At the LAK on r²SCAN geometries level, an O atom (bonded to 1 In, 1 Ga and 1 Zn; 2.37 Å from the defect) at interstitial H (charge +1; as a hydroxyl; nearest metals Zn at 2.5 Å, Zn at 2.6 Å, In at 2.7 Å, Zn at 2.9 Å and Zn at 3.0 Å) in a-InGaZnO₄ (cooling rate 3 K/ps) (remark: such values missed their lab check; a learned potential made the glass) shows a ¹⁷O QCC (C_Q) of 3.71 MHz.
According to LAK on r²SCAN geometries, an O atom (bonded to 2 In and 1 Ga; 1.72 Å from the defect) at interstitial H (charge +1; as a hydroxyl; nearest metals Zn at 2.3 Å, Ga at 2.4 Å, Zn at 2.7 Å, In at 2.8 Å and Ga at 2.9 Å) in amorphous multicomponent oxide with In, Ga and Zn cations in a mole ratio of 3:1:2 (remark: such values missed their lab check; a learned potential made the glass) has a ¹⁷O QCC (C_Q) of 3.85 MHz.
According to r²SCAN, an O atom (bonded to 2 In and 1 Ga at 1.82 to 2.11 Å) in a-InGaO (In:Ga = 1:1) (defect-free, melt-quenched sample 3) (remark: such values missed their lab check; a learned potential made the glass) has a ¹⁷O QCC (C_Q) of 5.76 MHz and an electric field gradient asymmetry parameter of 0.06.
According to r²SCAN with semicore states, an O atom (bonded to 3 In and 1 Zn at 2.06 to 2.20 Å) in amorphous In-Ga-Zn oxide (In:Ga:Zn = 4:2:3) (defect-free, quenched sample 1) (remark: such values missed their lab check; a learned potential made the glass) has a ¹⁷O QCC (C_Q) of 1.90 MHz.
At the r²SCAN level, an O atom (of a hydroxyl; neighbours In at 2.16 Å (which has 5 O), In at 2.27 Å (6 O); H at 0.980 Å; 0.98 Å from the defect) at interstitial H (charge -1; as a hydroxyl; nearest metals In at 2.7 Å, In at 2.7 Å, In at 2.9 Å, In at 3.0 Å and Ga at 3.0 Å) in amorphous multicomponent oxide with In, Ga and Zn cations in a mole ratio of 3:1:1 (remark: such values missed their lab check; a learned potential made the glass; metals trap two of the electrons, and in HSE06 such forms are almost never as stable as charge +1) shows a ¹⁷O QCC (C_Q) of -5.58 MHz and an electric field gradient asymmetry parameter of 0.58.
According to HSE06 on r²SCAN geometries, an O atom (bonded to 2 In, 1 Ga and 1 Zn at 2.02 to 2.12 Å) in amorphous multicomponent oxide with In, Ga and Zn cations in a mole ratio of 2:1:2 (defect-free, melt-quenched sample 2) (remark: such values missed their lab check; a learned potential made the glass) has a ¹⁷O QCC (C_Q) of -1.28 MHz.
At the r²SCAN level, an O atom (bonded to 1 In, 2 Ga and 1 Zn; 4.00 Å from the defect) at interstitial H (charge -1; as H on metal; nearest metals Ga at 1.8 Å, Zn at 1.9 Å, In at 2.0 Å, Ga at 3.3 Å and Zn at 3.7 Å) in amorphous In-Ga-Zn oxide (In:Ga:Zn = 2:2:1) (remark: such values missed their lab check; a learned potential made the glass; usually not the lowest form at this charge) shows a ¹⁷O QCC (C_Q) of 4.42 MHz and an electric field gradient asymmetry parameter of 0.63.
According to r²SCAN, an O atom (bonded to 1 In and 3 Zn; 3.46 Å from the defect) at interstitial H (charge +1; as a hydroxyl; nearest metals Zn at 2.5 Å, In at 2.7 Å, In at 2.7 Å, In at 2.7 Å and Zn at 2.9 Å) in amorphous multicomponent oxide with In, Ga and Zn cations in a mole ratio of 2:1:3 (remark: such values missed their lab check; a learned potential made the glass; includes a lasting rearrangement of the glass) has a ¹⁷O QCC (C_Q) of -2.62 MHz and an electric field gradient asymmetry parameter of 0.83.
At the HSE06 on r²SCAN geometries level, an O atom (bonded to 4 Zn at 1.92 to 2.03 Å) in amorphous multicomponent oxide with In, Ga and Zn cations in a mole ratio of 1:1:4 (defect-free, melt-quenched sample 1) (remark: such values missed their lab check; a learned potential made the glass) shows a ¹⁷O QCC (C_Q) of -2.21 MHz.
At the HSE06 on r²SCAN geometries level, an O atom (neighbours Ga at 1.86 Å (which has 4 O), Zn at 1.92 Å (3 O), Zn at 2.13 Å (4 O), In at 2.29 Å (6 O); 2.5 Å from the defect) at an O vacancy (charge +2; the missing O was bonded to 1 Ga and 3 Zn; nearest metals Zn at 2.2 Å, Ga at 2.5 Å, Zn at 2.6 Å, Zn at 2.7 Å and Zn at 3.4 Å) in amorphous multicomponent oxide with In, Ga and Zn cations in a mole ratio of 1:3:6 (remark: such values missed their lab check; a learned potential made the glass) shows a ¹⁷O QCC (C_Q) of 3.01 MHz and an electric field gradient asymmetry parameter of 0.56.
At the r²SCAN level, an O atom (bonded to 3 In and 1 Zn; 3.89 Å from the defect) at interstitial H (charge +1; as a hydroxyl; nearest metals Zn at 2.2 Å, In at 2.5 Å, In at 2.6 Å, In at 2.7 Å and In at 2.9 Å) in amorphous In-Ga-Zn oxide (In:Ga:Zn = 10:1:1) (remark: such values missed their lab check; a learned potential made the glass) shows a ¹⁷O QCC (C_Q) of 2.93 MHz and an electric field gradient asymmetry parameter of 0.62.
According to HSE06 on r²SCAN geometries, an O atom (bonded to 3 Ga; 3.23 Å from the defect) at an O vacancy (charge 0; the missing O was bonded to 2 Ga and 1 Zn; nearest metals Ga at 1.4 Å, Zn at 1.8 Å, Ga at 2.1 Å, Ga at 3.3 Å and Zn at 3.3 Å) in a-GaZnO (Ga:Zn = 1:1) (remark: such values missed their lab check; a learned potential made the glass) has a ¹⁷O QCC (C_Q) of 5.76 MHz.